DFT (r2SCAN) predicts that an In atom (bonded to 5 O at 2.06 to 2.17 Å) in amorphous form of InGaZnO4 (pristine structure from quench run 7) (remark: such values missed their lab check, which had only other elements; a learned potential made the glass) has a quadrupole coupling C_Q of ¹¹⁵In of 272 MHz and a field-gradient asymmetry η of 0.47.